Relaxed structures from a DFT study of Zn on La's site in La2O3 (P-3m1)

They can include metastable forms, forms that only their symmetry keeps from distorting, and reference structures, such as a clean host or a free molecule. Many lattices were held, and may come from another functional. Learned potentials proposed many of the starting structures, and made any amorphous part.

A supercell with the defect (47 La, 72 O and 1 Zn atoms, charge +1, net moment 2 μB), relaxed in HSE06:
120
Lattice="0 13.6321 0 11.8057 -6.816 0 0 -6.816 -12.254" pbc="T T T"
O 5.913 -10.215 -12.234
O 4.033 -6.874 -12.157
O 7.864 -6.85 -12.227
O 9.818 -3.444 -12.227
O 1.947 -3.267 -12.161
O 0.031 0.031 -12.232
O 7.833 -0.022 -12.216
O 11.541 -0.144 -12.083
La 11.755 -11.431 -10.756
La 9.893 -7.971 -10.764
La 5.894 -1.126 -10.752
La 1.872 5.704 -10.765
La 6.014 -8.01 -10.714
La 7.876 -4.584 -10.744
La 3.951 -4.519 -10.717
La 11.761 -4.523 -10.731
La 9.805 -1.154 -10.721
La 1.979 -0.99 -10.707
La 7.862 2.222 -10.738
La 3.953 2.339 -10.749
O 7.924 -9.132 -10.104
O 1.973 -5.652 -10.129
O 5.873 -5.711 -10.111
O 9.845 -5.705 -10.086
O 0.074 -2.296 -10.137
O 3.897 -2.26 -10.105
O 7.804 -2.332 -10.093
O 5.876 1.147 -10.093
O 1.969 1.224 -10.073
O 3.929 4.62 -10.133
O 11.79 -2.298 -10.036
O 9.8 1.135 -10.031
O 9.858 -7.989 -8.355
O 11.79 -11.378 -8.314
O 5.957 -7.971 -8.306
O 7.858 -4.585 -8.306
O 3.948 -4.535 -8.31
O 1.976 -1.054 -8.286
O 5.904 -1.137 -8.335
O 3.933 2.322 -8.299
O 7.859 2.261 -8.276
O 1.939 5.726 -8.348
O 11.795 -4.549 -8.25
O 9.797 -1.148 -8.248
La 5.899 -5.694 -7.652
La 0.02 -2.274 -7.674
La 7.837 -2.313 -7.654
La 3.943 -2.248 -7.653
La 3.909 4.603 -7.679
La 1.958 7.974 -7.664
La 9.837 -5.727 -7.643
La 5.885 1.127 -7.649
La 9.831 1.129 -7.628
La 1.972 1.2 -7.622
La 7.911 4.52 -7.635
La 0 4.566 -7.633
O 11.704 -6.878 -6.156
O 1.958 -3.374 -6.164
O 4.051 -0.019 -6.168
O 1.989 3.55 -6.186
O 3.944 6.802 -6.152
O 7.92 -6.842 -6.108
O 5.894 -3.391 -6.135
O 9.805 -3.439 -6.076
O 7.819 0.006 -6.055
O 5.9 3.405 -6.077
O 9.853 3.429 -6.112
O 0.013 6.813 -6.116
La 11.774 -4.528 -4.663
La 1.968 -1.135 -4.671
La 3.962 2.308 -4.664
La 9.857 -7.952 -4.611
La 3.954 -4.544 -4.618
La 7.901 -4.544 -4.587
La 5.9 -1.112 -4.61
La 9.811 -1.129 -4.61
La 7.863 2.273 -4.603
La 1.96 5.682 -4.62
La 5.926 5.67 -4.614
La 0.003 9.106 -4.595
O 1.975 1.161 -4.322
O 3.9 -2.27 -3.959
O 11.781 -2.289 -3.958
O 1.978 7.962 -3.964
O 5.914 7.952 -3.96
O 9.885 -5.66 -3.916
O 7.855 -2.272 -3.928
O 9.845 1.144 -3.949
O 5.864 1.184 -3.905
O 3.952 4.525 -3.926
O 7.874 4.539 -3.939
O 0.06 11.386 -3.926
O 5.876 -1.116 -2.153
O 9.843 -1.14 -2.157
Zn 1.962 1.149 -2.237
O 7.859 2.265 -2.153
O 1.958 5.666 -2.175
O 5.9 5.677 -2.162
O 9.843 5.675 -2.177
O 0.008 9.124 -2.161
O 3.944 9.106 -2.176
O 7.905 -4.558 -2.14
O 2.008 -0.85 -2.139
O 0.246 2.178 -2.146
O 3.686 2.155 -2.056
La 3.89 -2.259 -1.565
La 11.792 -2.307 -1.564
La 9.943 -5.69 -1.508
La 7.854 -2.27 -1.519
La 5.877 1.178 -1.536
La 9.855 1.158 -1.519
La 3.95 4.534 -1.547
La 7.89 4.551 -1.514
La 1.968 7.953 -1.532
La 5.921 7.958 -1.524
La 0.051 11.449 -1.514
O 5.81 3.367 -0.065
O 1.968 10.348 -0.069
O 9.948 -3.47 -0.048
O 3.887 6.837 0
